Simulation summary

- Sn4Pb2SiC [I-4, #82]: SevenNet-l3i5 (machine-learned potential) B_0 42 GPa